Computed values

| Crystal | System | Functional | Remark | kt2 (electromechanical coupling) [%] |
|---|---|---|---|---|
| wurtzite AlN with Sc on 50% of the cation sites, with the dopants filling adjacent basal planes in turn | stress-free, Al24Sc24N48 cell | DFT-LDA | the same calculation in r2SCAN+rVV10 missed its lab check | 15.4 |
| Mg and Mo co-doped wurtzite GaN (12.5% and 4.17% of cation sites, respectively) | cell and ions relaxed to zero stress, single Ga₄₀Mg₆Mo₂N₄₈ SQS cell | r2SCAN meta-GGA | not checked against measurements | 2.2 |
| wurtzite GaN with Mg on 12.5% of the cation sites and Ti on 12.5% of the cation sites | stress-free, one quasi-random Ga36Mg6Ti6N48 cell | r²SCAN+rVV10 | not checked against measurements | 3.5 |
| Zn,O-codoped wurtzite Al₀.₆₇Sc₀.₃₃N with 4.17% of the cation sites occupied by Zn and 4.17% of the anion sites by O | cell and ions relaxed to zero stress, single Al₃₀Sc₁₆Zn₂N₄₆O₂ SQS cell | DFT (PBEsol) | the same calculation in r2SCAN+rVV10 missed its lab check | 29.0 |
| wurtzite Al0.75Sc0.25N with Lu on 8.33% of the cation sites | stress-free, one quasi-random Al32Sc12Lu4N48 cell | DFT-LDA | the same calculation in r2SCAN+rVV10 missed its lab check | 22.5 |
| wurtzite GaN with In on 41.7% of the cation sites | stress-free, one quasi-random Ga28In20N48 cell | r2SCAN meta-GGA | not checked against measurements | 2.6 |
| Mg and Ta co-doped wurtzite GaN (25% and 12.5% of cation sites, respectively) | cell and ions relaxed to zero stress, single Ga₃₀Mg₁₂Ta₆N₄₈ SQS cell | r2SCAN meta-GGA | not checked against measurements | 4.6 |
| wurtzite-structure GaN with 16.7% of its cation sites occupied by Dy | cell and ions relaxed to zero stress, single Ga₄₀Dy₈N₄₈ SQS cell | r²SCAN+rVV10 | not checked against measurements | 4.8 |
| Mg and Zr co-doped wurtzite Al₀.₇₅Sc₀.₂₅N (2.08% and 2.08% of cation sites, respectively) | cell and ions relaxed to zero stress, single Al₃₄Sc₁₂ZrMgN₄₈ SQS cell | r²SCAN+rVV10 | this method missed its lab check | 16.3 |
| Mg and Ge co-doped wurtzite GaN (25% and 25% of cation sites, respectively) | cell and ions relaxed to zero stress, single Ga₂₄Mg₁₂Ge₁₂N₄₈ SQS cell | DFT-LDA | not checked against measurements | 3.0 |
| Si,C-codoped wurtzite Al₀.₇₅Sc₀.₂₅N with 8.33% of the cation sites occupied by Si and 8.33% of the anion sites by C | cell and ions relaxed to zero stress, single Al₃₂Sc₁₂Si₄C₄N₄₄ SQS cell | r2SCAN meta-GGA | the same calculation in r2SCAN+rVV10 missed its lab check | 16.3 |
| wurtzite-structure AlN with 16.7% of its cation sites occupied by Dy | cell and ions relaxed to zero stress, single Al₄₀Dy₈N₄₈ SQS cell | DFT-LDA | the same calculation in r2SCAN+rVV10 missed its lab check | 10.8 |